Calculated properties

* CrN (chromium nitride) (#194): r²SCAN m_e* 1.14 m₀
* PbI2 (Pnma): r2SCAN+rVV10 m_e* 0.47 m₀
* Cd2InAlS4 (#121): r²SCAN m_e* 0.29 m₀
* NaHoS2 (#166): r2SCAN+rVV10 m_e* 0.52 m₀
* monoclinic scandium oxyfluoride (#14): r²SCAN m_e* 3.41 m₀
* yellow-phase cesium tin iodide (#62): r2SCAN+rVV10 m_e* 0.64 m₀
* Tl2PdSiS4 (#140): r2SCAN+rVV10 m_e* 0.35 m₀
* Tl4SiO4 (thallium orthosilicate) (#86): r²SCAN m_e* 1.12 m₀
* CuSi2I3 (#164): r²SCAN m_e* 0.32 m₀
* SrCaSeS3 (C2): r²SCAN m_e* 0.52 m₀
* SiSe2 (P21/c): r2SCAN+rVV10 m_e* 0.65 m₀
* Ba2HfSnO6 (#225): r²SCAN m_e* 0.39 m₀
* α-Hg3S2Cl2: r²SCAN m_e* 0.38 m₀
* Sr2Sn (#62): r2SCAN+rVV10 m_e* 0.25 m₀
* YSc2Se3Cl3 (#59): r2SCAN+rVV10 m_e* 2.05 m₀
* Tl12V4As2O21 (#162): r²SCAN m_e* 3.39 m₀
* Sr3In2P4 (#58): r2SCAN+rVV10 m_e* 0.22 m₀
* CdGaPS (#31): r²SCAN m_e* 0.15 m₀
* ZrIrBi (#216): r2SCAN+D4 m_e* 0.11 m₀
* CsBaSb (#194): r2SCAN, without spin-orbit coupling m_e* 0.33 m₀
* SrCdSnO4 (#10): r²SCAN m_e* 0.30 m₀
* WTe2 (tungsten ditelluride) (#187): r²SCAN m_e* 0.55 m₀
* KNbO3 (Pm-3m): r²SCAN m_e* 0.46 m₀
* CaGaAlO4 (P1): r²SCAN m_e* 0.43 m₀
* AlTeI (Pnnm): r2SCAN+rVV10 m_e* 0.40 m₀
* K3TlF4 (#160): r²SCAN m_e* 0.75 m₀
* Tl2MgS2 (#164): r²SCAN m_e* 0.42 m₀
* ScTeBr (#11): r2SCAN+D4 m_e* 0.89 m₀
* KGe2I5 (#140): r2SCAN+rVV10 m_e* 0.27 m₀
* TlSbS2 (thallium antimony sulfide) (#15): r²SCAN m_e* 0.40 m₀
* PbS2 (lead(IV) sulfide) (#140): r²SCAN m_e* 0.20 m₀
* Ca2MnAs2 (#36): r²SCAN m_e* 0.57 m₀